First-principles data

Task: estimate the GGA-PBEsol result for Fe1 Mn1 Ni4 Pt2 (No. 21).
Answer: ΔE_mix vs. I-4m2 FePtNi2 and I-4m2 MnPtNi2 1.582 meV/atom, Poisson's ratio from the Hill-averaged bulk and shear moduli 0.304, isotropic aggregate VP 5.131 km/s, polycrystalline shear wave velocity 2.721 km/s and elastic Debye temperature θD 395.5 K